DFT results

We ran PBEsol ΔSCF on r2SCAN+rVV10 geometries on a surface Mo atom (bonded to H and 10 Mo; level with the adsorbate-free surface's top heavy atom) beside intact adsorbed Hf(OtBu)4 on bare Mo(110) slab (0.65 nm⁻² coverage) (remark: its lab check passed, but had no case like this) and found that its Mo 3d5/2 core-level binding energy relative to EF (calibrated against one experimental peak) is 227.66 eV and its Mo 3d5/2 binding energy shift relative to the substrate peak is -0.23 eV.